According to r2SCAN with a full core hole, the O atom (of those within 4 Å) whose 1s level changes most at an O vacancy (charge 0) in amorphous In-Ga-Zn-O (In:Ga:Zn = 1:3:6) (remark: such values missed their lab check; a learned potential made the glass; some sites may ionize in a larger cell; some sites include a lasting rearrangement of the glass) has a shift in the centre of gravity of the O K-edge absorption with respect to the same atom in the absence of the defect, mean across 17 sites of -0.03 eV, a first-moment (centroid) shift ΔE of the O K-edge absorption versus the same atom in the defect-free host, lowest of 17 sites of -0.24 eV, a shift in the centre of gravity of the O K-edge absorption with respect to the same atom in the absence of the defect, maximum across 17 sites of 0.25 eV, a 1σ(ΔE_centroid) for O K-edge absorption over 17 sites of 0.14 eV, a shift in the centre of gravity of the O K-edge absorption with respect to the same atom in the absence of the defect, mean across the 3 sites with 2 Ga and 1 Zn bonded neighbours of -0.01 eV and a shift in the centre of gravity of the O K-edge absorption with respect to the same atom in the absence of the defect, mean across the 6 sites with 1 Ga and 3 Zn bonded neighbours of -0.05 eV.